Calculated properties

When a Ga atom (bonded to 5 O; to 4 O without the defect; 3.07 Å from the defect) at an O vacancy holding one H (charge +1; as H on metal; the missing O was bonded to 1 In and 2 Ga; nearest metals Ga at 1.8 Å, In at 2.3 Å, Zn at 2.8 Å, Zn at 2.8 Å and Zn at 3.1 Å) in amorphous In-Ga-Zn oxide (In:Ga:Zn = 1:2:1) is calculated with DFT-r2SCAN (remark: such values missed their lab check; a learned potential made the glass), the quadrupole coupling C_Q of ⁷¹Ga is 18.5 MHz and the field-gradient asymmetry η is 0.35.
We ran DFT-r2SCAN on a Ga atom (bonded to 5 O; 3.39 Å from the defect) at an O vacancy (charge +2; the missing O was bonded to 3 In and 1 Zn; nearest metals In at 2.3 Å, In at 2.3 Å, In at 2.4 Å, Zn at 2.8 Å and Zn at 3.3 Å) in amorphous In-Ga-Zn oxide (In:Ga:Zn = 2:1:3) (remark: such values missed their lab check; a learned potential made the glass) and found that its quadrupole coupling C_Q of ⁷¹Ga is 9.1 MHz and its field-gradient asymmetry η is 0.82.
When a Ga atom (bonded to 4 O; 3.45 Å from the defect) at interstitial H (charge -1; as a hydroxyl; nearest metals Ga at 2.4 Å, Ga at 2.6 Å, In at 2.6 Å, Ga at 2.7 Å and In at 3.0 Å) in amorphous InGaO_x (In/Ga = 1/2) is calculated with LAK on r2SCAN geometries (remark: such values missed their lab check; a learned potential made the glass; metals trap two of the electrons, and in HSE06 such forms are almost never as stable as charge +1), the quadrupole coupling C_Q of ⁷¹Ga is -21.2 MHz.
We ran LAK on r2SCAN geometries on a Ga atom (bonded to 4 O; 2.20 Å from the defect) at an O vacancy (charge +2; the missing O was bonded to 2 Ga and 1 Zn; nearest metals Ga at 2.0 Å, Ga at 2.1 Å, Zn at 2.1 Å, Ga at 2.2 Å and Ga at 3.2 Å) in amorphous GaZnO_x (Ga/Zn = 1/1) (remark: such values missed their lab check; a learned potential made the glass; includes a lasting rearrangement of the glass) and found that its quadrupole coupling C_Q of ⁷¹Ga is -21.0 MHz.
When a Ga atom (bonded to 3 O and 1 H; to 4 O without the defect; 1.56 Å from the defect) at an O vacancy with one H 2.9 Å away (charge -1; as H on metal; the missing O was bonded to 1 In and 2 Ga; the metals nearest to the vacant site are Ga at 1.4 Å, Ga at 1.6 Å, In at 2.2 Å, Ga at 2.8 Å and Ga at 3.5 Å) in amorphous 2:3:1 indium-gallium-zinc oxide is calculated with LAK on r2SCAN geometries (remark: such values missed their lab check; a learned potential made the glass; metals trap two of the electrons, and in HSE06 such forms are almost never as stable as charge +1), the quadrupole coupling C_Q of ⁷¹Ga is -12.1 MHz.
When a Ga atom (bonded to 4 O; 3.14 Å from the defect) at interstitial H (charge -1; as H on metal; nearest metals Ga at 1.6 Å, Ga at 2.5 Å, Zn at 2.6 Å, Ga at 2.9 Å and Ga at 3.1 Å) in amorphous GaZnO_x (Ga/Zn = 2/1) is calculated with DFT-r2SCAN (remark: such values missed their lab check; a learned potential made the glass; usually not the lowest form at this charge), the quadrupole coupling C_Q of ⁷¹Ga is 11.7 MHz and the field-gradient asymmetry η is 0.77.
When a Ga atom (bonded to 4 O; 3.76 Å from the defect) at interstitial H (charge +1; as a hydroxyl; nearest metals In at 2.5 Å, In at 2.5 Å, In at 2.7 Å, Zn at 3.0 Å and In at 3.3 Å) in amorphous 2:1:2 indium-gallium-zinc oxide is calculated with DFT-r2SCAN (remark: such values missed their lab check; a learned potential made the glass), the quadrupole coupling C_Q of ⁷¹Ga is -10.5 MHz and the field-gradient asymmetry η is 0.29.
When a Ga atom (bonded to 4 O; 3.45 Å from the defect) at an O vacancy holding one H (charge +1; as H on metal; the missing O was bonded to 2 In and 2 Ga; nearest metals Ga at 1.8 Å, Ga at 2.6 Å, In at 2.7 Å, Ga at 3.5 Å and Ga at 3.5 Å) in amorphous InGaO_x (In/Ga = 2/1) is calculated with DFT-r2SCAN (remark: such values missed their lab check; a learned potential made the glass; includes a lasting rearrangement of the glass), the quadrupole coupling C_Q of ⁷¹Ga is 14.6 MHz and the field-gradient asymmetry η is 0.88.
We ran DFT-r2SCAN on a Ga atom (bonded to 5 O at 1.86 to 2.12 Å) in amorphous 1:4:1 indium-gallium-zinc oxide (quenched, defect-free, sample ID 7) (remark: such values missed their lab check; a learned potential made the glass; the sign means little, as η is near 1) and found that its quadrupole coupling C_Q of ⁷¹Ga is -18.1 MHz and its field-gradient asymmetry η is 0.98.
We ran DFT-r2SCAN on a Ga atom (bonded to 4 O at 1.82 to 1.88 Å) in amorphous InGaO_x (In/Ga = 1/1) (quenched, defect-free, sample ID 5) (remark: such values missed their lab check; a learned potential made the glass) and found that its quadrupole coupling C_Q of ⁷¹Ga is 34.0 MHz and its field-gradient asymmetry η is 0.43.
We ran LAK on r2SCAN geometries on a Ga atom (neighbours O at 1.93, 1.93, 1.95, 1.97 and 2.25 Å; H at 1.89 Å; nearest metal Ga at 2.97 Å; 1.89 Å from the defect) at interstitial H (charge -1; as H on metal; nearest metals Ga at 1.9 Å, In at 1.9 Å, Ga at 3.0 Å, Ga at 3.2 Å and Ga at 3.5 Å) in amorphous InGaO_x (In/Ga = 1/5) (remark: such values missed their lab check; a learned potential made the glass; usually not the lowest form at this charge) and found that its quadrupole coupling C_Q of ⁷¹Ga is -10.7 MHz and its field-gradient asymmetry η is 0.18.
When a Ga atom (neighbours O at 1.83, 1.89 and 1.93 Å; H at 1.55 Å; nearest metal Ga at 3.11 Å; 1.55 Å from the defect) at an O vacancy with one H 3.8 Å away (charge -1; as H on metal; the missing O was bonded to 3 Ga; the metals nearest to the vacant site are Ga at 1.4 Å, In at 2.1 Å, Zn at 2.4 Å, Ga at 3.3 Å and Ga at 3.4 Å) in amorphous In-Ga-Zn oxide (In:Ga:Zn = 1:3:2) is calculated with LAK on r2SCAN geometries (remark: such values missed their lab check; a learned potential made the glass; metals trap two of the electrons, and in HSE06 such forms are almost never as stable as charge +1), the quadrupole coupling C_Q of ⁷¹Ga is -27.5 MHz and the field-gradient asymmetry η is 0.38.
We ran DFT-r2SCAN on a Ga atom (bonded to 4 O; 2.73 Å from the defect) at interstitial H (charge +1; as a hydroxyl; nearest metals Ga at 2.3 Å, Zn at 2.3 Å, Ga at 2.6 Å, Ga at 2.7 Å and Ga at 2.8 Å) in amorphous GaZnO_x (Ga/Zn = 5/1) (remark: such values missed their lab check; a learned potential made the glass; includes a lasting rearrangement of the glass) and found that its quadrupole coupling C_Q of ⁷¹Ga is 26.0 MHz and its field-gradient asymmetry η is 0.38.
We ran LAK on r2SCAN geometries on a Ga atom (bonded to 4 O; 2.79 Å from the defect) at interstitial H (charge -1; as H on metal; nearest metals In at 1.8 Å, In at 1.9 Å, Ga at 2.8 Å, In at 3.1 Å and In at 3.4 Å) in amorphous In-Ga oxide (In:Ga = 3:1) (remark: such values missed their lab check; a learned potential made the glass; usually not the lowest form at this charge) and found that its quadrupole coupling C_Q of ⁷¹Ga is 18.7 MHz.
When a Ga atom (bonded to 4 O; 3.58 Å from the defect) at interstitial H (charge +1; as a hydroxyl; nearest metals Zn at 2.4 Å, Zn at 2.4 Å, Zn at 2.6 Å, Ga at 2.8 Å and Zn at 2.8 Å) in amorphous 1:3:6 indium-gallium-zinc oxide is calculated with HSE06 on r2SCAN geometries (remark: such values missed their lab check; a learned potential made the glass; includes a lasting rearrangement of the glass), the quadrupole coupling C_Q of ⁷¹Ga is 28.2 MHz.
We ran HSE06 on r2SCAN geometries on a Ga atom (bonded to 4 O; 3.45 Å from the defect) at an O vacancy holding one H (charge -1; as H on metal; the missing O was bonded to 1 In and 2 Ga; nearest metals Ga at 1.8 Å, In at 2.4 Å, Ga at 2.8 Å, In at 3.4 Å and Ga at 3.5 Å) in amorphous 3:2:1 indium-gallium-zinc oxide (remark: such values missed their lab check; a learned potential made the glass; it may ionize in a larger cell; metals trap two of the electrons, and in HSE06 such forms are almost never as stable as charge +1) and found that its quadrupole coupling C_Q of ⁷¹Ga is -9.9 MHz.